Crystal & System & Theory & Remark & Result \\
\hline
clean Si(001)-2×1 & band of the Si-H stretch of SiH bonded to three Si (one mode per cell) at the reacting site after the step SiH2Cl2(g) → SiHCl2* + H* (at the two atoms of one dimer (bare Si and bare Si)), 2.4 nm² cell & DFT (PBEsol) & the product may have lower forms & mean length of the bonds involved in the stretch 1.507 Å \\
hydroxylated tetragonal SrTiO3(001), SrO-ended, with 3.3 OH that bridge two Sr and 3.3 lattice OH per nm² & band of the O-H stretch of OH bonded to two Sr (4 modes per cell), 1.2 nm² cell & DFT (PBEsol) & the real surface's full reconstruction is left out & mean length of the bonds involved in the stretch 0.968 Å \\
TiN(111), with a full layer of NH in the places of the next N & band of the antisymmetric Ti-N stretch of NH bonded to three Ti (mixed with the skeletal bend at NH bonded to three Ti; 6 modes per cell), 0.9 nm² cell & r2SCAN+rVV10 & an idealized termination & mean length of the bonds involved in the stretch 2.030 Å; Cartesian interatomic force constant along the bond 4.2 eV/Å² \\
HfO2(-111) (monoclinic, hydroxylated, terminal OH 2.3/nm², bridging OH 2.3/nm²) & band of the O-H stretch of weakly hydrogen-bonded OH bonded to two Hf (one mode per cell) at the reacting site after the step O-H* + HfI4 → O-HfI3* + HI, 1.3 nm² cell & rev-vdW-DF2 & the product may have lower forms & mean length of the bonds involved in the stretch 0.984 Å \\
α-cristobalite SiO2(101) with 4.9 single silanols per nm² & band of the Si-H stretch of SiH2 bonded to two O (2 modes per cell) at the reacting site after the step O-SiH2I* + H2O → O-SiH2(OH)* + HI (earlier: SiH2I2 binds at O-H and loses I as HI), 1.6 nm² cell & rev-vdW-DF2 & the product may have lower forms & mean length of the bonds involved in the stretch 1.485 Å \\
hydrogen-covered (100) face of Si0.5Ge0.5 (2×1 phase, one H bound to each dimer atom) & band of the antisymmetric Hf-N stretch of N bonded to two C and Hf (mixed with the rock of CH3 bonded to N; 2 modes per cell) at the reacting site after the step Si-H* + Hf(NMe2)4 → Si-Hf(NMe2)3* + HNMe2, 1.2 nm² cell & DFT (PBEsol) & one random arrangement of the alloy; the product may have lower forms & mean length of the bonds involved in the stretch 2.005 Å \\
hydroxylated m-ZrO2(-111) with 4.5 bridging OH/nm² & band of the O-H stretch of OH bonded to two Zr (the lower in wavenumber of 2 such; one mode per cell) at the reacting site after the step O-H* + HfCl4 → O-HfCl3* + HCl, 1.3 nm² cell & DFT (PBEsol) & the product may have lower forms & mean length of the bonds involved in the stretch 0.979 Å \\
hydroxylated α-Al2O3(0001) (15.3 bridging OH/nm²) & band of the O-H stretch of OH bonded to two Al (the higher in wavenumber of 2 such; one mode per cell) at the reacting site before the step O-H* + SiH3(NSi2H6) → O-SiH3* + disilazane, 1.4 nm² cell & DFT (PBEsol) & - & mean length of the bonds involved in the stretch 0.968 Å \\
Ge(100)-(2×1) surface made up of H–Ge–Ge–OH dimers with all OH groups on one side of the row & band of the antisymmetric C-H stretch of CH3 bonded to N (the 2nd highest in wavenumber of 3 such; one mode per cell) at the reacting site after the step O-H* + Hf(NEtMe)4 → O-Hf(NEtMe)3* + HNEtMe, 1.3 nm² cell & r2SCAN+rVV10 & the product may have lower forms & mean length of the bonds involved in the stretch 1.096 Å; Cartesian interatomic force constant along the bond 28.9 eV/Å² \\
bare molybdenum (110) substrate & band of the antisymmetric C-H stretch of CH3 bonded to C (2 modes per cell) at the reacting site after the step EtSH → SEt* + H* (EtSH dissociates at a bond to H), 1.1 nm² cell & r2SCAN+rVV10 & the product may have lower forms & mean length of the bonds involved in the stretch 1.093 Å; Cartesian interatomic force constant along the bond 29.8 eV/Å² \\
4H-SiC(0001), with one H on each top Si atom & band of the Si-H stretch of SiH bonded to three C (the lower in wavenumber of 2 such; 2 modes per cell) at the reacting site after the step Si-H* + HfCl4 → Si-HfCl3* + HCl, 1.0 nm² cell & r2SCAN+rVV10 & the product may have lower forms & mean length of the bonds involved in the stretch 1.522 Å; Cartesian interatomic force constant along the bond 12.3 eV/Å² \\
AlN(0001) with Al on-top site coverages θ(OH) = 0.75 and θ(H2O) = 0.25 & band of the O-H stretch of weakly hydrogen-bonded OH bonded to Al (the higher in wavenumber of 2 such; one mode per cell), 1.0 nm² cell & rev-vdW-DF2 & the slab has an unscreened polarization field & mean length of the bonds involved in the stretch 0.972 Å \\
β-Si3N4(0001) with 6.0 NH2 and 6.0 NH per nm² & band of the symmetric N-H stretch of weakly hydrogen-bonded NH2 bonded to Si (2 modes per cell) at the reacting site before the step N-H* + SiMe2(NMe2)2 → N-SiMe2(NMe2)* + HNMe2, 1.5 nm² cell & rev-vdW-DF2 & - & mean length of the bonds involved in the stretch 1.021 Å \\
GaN(0001) with Ga on-top site coverages θ(OH) = 0.75 and θ(H2O) = 0.25 & band of the O-H stretch of hydrogen-bonded OH2 bonded to Ga (the 4th highest in wavenumber of 5 such; 2 modes per cell), 1.0 nm² cell & DFT (PBEsol) & the slab has an unscreened polarization field & mean length of the bonds involved in the stretch 1.053 Å \\
bare Ru(0001) & band of the antisymmetric C-H stretch of CH3 bonded to Si (2 modes per cell) at the reacting site before the step Cl* + SiMe3* → SiMe3Cl (earlier: SiMe3Cl dissociates at its bond to Cl), 1.0 nm² cell & DFT (PBEsol) & - & mean length of the bonds involved in the stretch 1.103 Å \\
clean Si0.25Ge0.75(001)-2×1 & band of the antisymmetric Si-Cl stretch of Cl bonded to Si (one mode per cell) at the reacting site after the step SiH2Cl2(g) → SiHCl2* + H* (at the two atoms of one dimer (bare Si and bare Si)), 2.5 nm² cell & rev-vdW-DF2 & the product may have lower forms & mean length of the bonds involved in the stretch 2.076 Å \\